| formula | case | method | remark | result |
|---|---|---|---|---|
| dimerized Si(100) slab (2×1 reconstruction, one terminal H per dimer atom) | band of the antisymmetric Ru-C stretch of CH bonded to two C and Ru (mixed with the skeletal bend at CH bonded to two C and Ru; one mode per cell) at the reacting site after the step Si-H* + RuCp2 → Si-Ru(C5H5)* + CpH, 1.2 nm² cell | DFT-PBEsol | the product may have lower forms | average interatomic distance in the bonds that stretch 2.176 Å |
| α-cristobalite SiO2(101) with a single-silanol density of 4.9 nm⁻² | band of the symmetric Mo-Cl stretch of Cl bonded to Mo (one mode per cell) at the reacting site before the step O-MoCl4* + H2O → O-MoCl3(OH)* + HCl (earlier: MoCl5 binds at O-H and loses Cl as HCl), 1.6 nm² cell | rev-vdW-DF2 | - | average interatomic distance in the bonds that stretch 2.259 Å |
| β-Si3N4(0001) with NH2 and NH coverages of 6.0 and 6.0 nm⁻² | band of the N-H stretch of weakly hydrogen-bonded NH bonded to two Si (2 modes per cell) at the reacting site before the step N-H* + SiH2I2 → N-SiH2I* + HI, 1.5 nm² cell | rev-vdW-DF2 | - | average interatomic distance in the bonds that stretch 1.032 Å |
| dimerized Ge(100) slab (2×1 reconstruction, one terminal H per dimer atom) | band of the symmetric C-H stretch of CH3 bonded to N (the lower in wavenumber of 2 such; 2 modes per cell) at the reacting site after the step Ge-H* + Hf(NEtMe)4 → Ge-Hf(NEtMe)3* + HNEtMe, 1.3 nm² cell | rev-vdW-DF2 | the product may have lower forms | average interatomic distance in the bonds that stretch 1.113 Å |
| hydroxylated m-HfO2(001) with 7.6 bridging OH/nm² | band of the antisymmetric C-H stretch of CH3 bonded to Si (6 modes per cell) at the reacting site after the step O-H* + SiMe3(NMe2) → O-SiMe3* + HNMe2, 1.1 nm² cell | r²SCAN+rVV10 | the product may have lower forms | average interatomic distance in the bonds that stretch 1.095 Å; Cartesian force constant of the bonded pair projected onto the bond axis 29.9 eV/Å² |